DFT results

According to r2SCAN, La8Ge10Si8O13 (P-3m1) has a density of 5.20 g/cm³, an energy above competing phases of 78 meV/atom and a cohesive energy of 5.71 eV/atom.

At the r2SCAN level, GaRh3O6 (R-3) shows a density of 7.59 g/cm³, an energy above competing phases of 38 meV/atom and a cohesive energy of 4.78 eV/atom.